Simulation summary

We ran GGA-PBE on Rb4HfSe4 (space group P-43m) (remark: doubtful: it includes the strain energy of another functional's geometry) and found that its E_f is -1.22 eV per atom.